DFT results

In the lab, undoped KH2PO4 (I-42d) shows a band gap of 6.95 eV (298 K). At the PBEsol+SOC level, a substitutional Si impurity at the P site in orthorhombic monobasic potassium phosphate (1 in 4) shows a calculated widest gap near the Fermi level of 4.844 eV and a calculated gap between filled and empty levels of 0.284 eV. As measured, BeS (F-43m) has a band gap of 5.5 eV. According to r2SCANh, B3 beryllium monosulfide has a calculated widest gap near the Fermi level of 4.165 eV and a calculated gap between filled and empty levels of 4.165 eV.